First-principles data

Calculations on tetragonal Pb3S2Se (I4/mmm) (+1% isotropic strain within the (001) plane) with DFT (PBEsol) yield a V/N of 27.1 A^3/atom.

With DFT (PBE), we obtain for tetragonal Al2IrRh (P4/mmm) an electronic density of states near the Fermi level (within about 0.2 eV) of 0.317 states/eV per atom and a mean carrier speed at the Fermi energy of 4.526 10⁵ m/s.